| compound | case | theory | remark | energy relative to the polar orthorhombic Pca2_1 phase [meV per formula unit] |
|---|---|---|---|---|
| monoclinic P21/c HfO2 with 3.12% cation-site Mg doping and 1.56% of O sites vacant for charge compensation | stress-free, one quasi-random Hf31MgO63 cell | LDA | not checked against measurements | -49.5 |
| tetragonal (P42/nmc) ZrO2 with Zn on 6.25% of the cation sites and compensating vacancies on 3.12% of the O sites | stress-free, one quasi-random Zr30Zn2O62 cell | GGA-PBEsol | the same calculation in r2SCAN+rVV10 missed its lab check | -15.9 |
| antipolar orthorhombic (Pbca) HfO2 with Zr on 25% of the cation sites, with the dopants filling adjacent cation planes in turn, normal to the polar phase's c axis | stress-free, Hf24Zr8O64 cell | LDA | not checked against measurements | -17.2 |
| monoclinic (P21/c) HfO2 with Ti on 9.38% of the cation sites | stress-free, one quasi-random Hf29Ti3O64 cell | HSE06 on r²SCAN+rVV10 geometries | not checked against measurements | -72.9 |
| Mn-doped Pbcn HfO2 (6.25 cat.% Mn) with compensating O vacancies on 3.12% of O sites | stress-free, one quasi-random Hf30Mn2O62 cell | GGA-PBEsol | not checked against measurements | 88.4 |
| antipolar orthorhombic (Pbca) HfO2 with Gd on 12.5% of the cation sites, Ti on 6.25% of the cation sites and compensating vacancies on 3.12% of the O sites | stress-free, one quasi-random Hf26Gd4Ti2O62 cell | r²SCAN | not checked against measurements; the polar phase is strongly distorted | -13.3 |
| antipolar orthorhombic (Pbca) HfO2 with Al on 6.25% of the cation sites, Sc on 6.25% of the cation sites and compensating vacancies on 3.12% of the O sites | stress-free, one quasi-random Hf28Al2Sc2O62 cell | GGA-PBEsol | not checked against measurements | -5.6 |
| Gd-Ta co-doped m-ZrO2 (P21/c), 3.12 cat% Gd and 3.12 cat% Ta | stress-free, one quasi-random Zr30GdTaO64 cell | LDA | not checked against measurements | -35.9 |
| t-HfO2:Cd (P42/nmc) with 9.38% Cd on the cation sublattice and 4.69% charge-compensating V_O on the O sublattice | stress-free, one quasi-random Hf29Cd3O61 cell | GGA-PBEsol | the same calculation in r2SCAN+rVV10 missed its lab check; the tetragonal cell is distorted, and is tetragonal only on average | -9.9 |
| gallium and tantalum co-doped tetragonal-phase ZrO2 (P42/nmc), at 12.5% and 12.5% of cation sites, respectively | stress-free, one quasi-random Zr24Ga4Ta4O64 cell | LDA | the same calculation in r2SCAN+rVV10 missed its lab check | -25.0 |
| monoclinic P21/c ZrO2 with 3.12% cation-site Co doping and 1.56% of O sites vacant for charge compensation | stress-free, one quasi-random Zr31CoO63 cell | GGA-PBEsol | not checked against measurements | -53.6 |
| undoped tetragonal Hf0.75Zr0.25O2 (P42/nmc) with charge-uncompensated vacancies on 3.12% of O sites | stress-free, one quasi-random Hf24Zr8O62 cell | HSE06 on r²SCAN+rVV10 geometries | the same calculation in r2SCAN+rVV10 missed its lab check | 56.9 |
| tetragonal (P42/nmc) ZrO2 with Er on 6.25% of the cation sites and compensating vacancies on 1.56% of the O sites | stress-free, one quasi-random Zr30Er2O63 cell | r²SCAN+rVV10 | this method missed its lab check | -2.3 |
| monoclinic (P21/c) Hf0.5Zr0.5O2 with Lu on 6.25% of the cation sites and compensating vacancies on 1.56% of the O sites | stress-free, one quasi-random Hf15Zr15Lu2O63 cell | LDA | not checked against measurements | -37.6 |
| tetragonal (P42/nmc) HfO2 with Si on 12.5% of the cation sites, with the dopants filling adjacent cation planes in turn, normal to the polar phase's a axis | stress-free, Hf28Si4O64 cell | HSE06 on r²SCAN+rVV10 geometries | the same calculation in r2SCAN+rVV10 missed its lab check; the tetragonal cell is distorted, and is tetragonal only on average | -36.8 |
| tetragonal (P42/nmc) HfO2 with Y on 12.5% of the cation sites, Si on 6.25% of the cation sites and compensating vacancies on 3.12% of the O sites | stress-free, one quasi-random Hf26Y4Si2O62 cell | HSE06 on r²SCAN+rVV10 geometries | the same calculation in r2SCAN+rVV10 missed its lab check; the polar phase is strongly distorted | -51.7 |
| antipolar Pbca-ZrO2 with 9.38% of the host cations replaced by germanium | stress-free, one quasi-random Zr29Ge3O64 cell | LDA | not checked against measurements; the polar phase is strongly distorted | 33.2 |
| ytterbium-doped ZrO2, antipolar orthorhombic phase (Pbca), 6.25% of cation sites doped, 1.56% of oxygen sites vacant as compensation | stress-free, one quasi-random Zr30Yb2O63 cell | LDA | not checked against measurements | -9.0 |
| antipolar o-ZrO2 (Pbca) with 12.5% of cation sites occupied by Gd and 12.5% by Ta | stress-free, one quasi-random Zr24Gd4Ta4O64 cell | LDA | not checked against measurements | -11.1 |
| Sn-doped m-ZrO2 (P21/c), 25 cat% Sn | stress-free, one quasi-random Zr24Sn8O64 cell | LDA | not checked against measurements | -25.7 |
| tetragonal (P42/nmc) Hf0.5Zr0.5O2 with Er on 12.5% of the cation sites and compensating vacancies on 3.12% of the O sites | stress-free, one quasi-random Hf14Zr14Er4O62 cell | GGA-PBEsol | the same calculation in r2SCAN+rVV10 missed its lab check | -13.1 |
| Ti-doped tetragonal Hf0.5Zr0.5O2 (P42/nmc) with 9.38% of the cation sites substituted | stress-free, one quasi-random Zr15Hf14Ti3O64 cell | r²SCAN | the same calculation in r2SCAN+rVV10 missed its lab check | 26.2 |
| t-Hf0.5Zr0.5O2:Y (P42/nmc) with 12.5% Y on the cation sublattice and 3.12% charge-compensating V_O on the O sublattice | stress-free, one quasi-random Hf14Zr14Y4O62 cell | r²SCAN+rVV10 | this method missed its lab check | -16.7 |
| non-polar orthorhombic (Pbcn) HfO2 with Al on 12.5% of the cation sites and compensating vacancies on 3.12% of the O sites, with the dopants filling adjacent cation planes in turn, normal to the polar phase's c axis | stress-free, Hf28Al4O62 cell | HSE06 on r²SCAN+rVV10 geometries | not checked against measurements | -4.9 |